## Au1 Cu3 Sn4 [Pmma], +1% biaxial strain in the (001) plane
DFT-r2SCAN results
first-shell Au bond distance (max.): 2.932 Å
out-of-plane strain normal to (001): -0.963 %

## Au1 Cs1 Te1 [Pmma], -1.2% biaxial strain in the (001) plane
DFT-PBEsol results
first-shell Au bond distance (max.): 2.616 Å
out-of-plane strain normal to (001): 1.206 %

## Au1 Cu1 Nb2 Sc2 [Cm], +1.5% biaxial strain in the (001) plane
DFT-PBEsol results
first-shell Au bond distance (max.): 3.290 Å

## Au2 Cl3 Cs2 I3 [Fmm2], -2.4% uniaxial strain along [001]
DFT-PBE results
first-shell Au bond distance (max.): 2.695 Å
average transverse strain: 0.489 %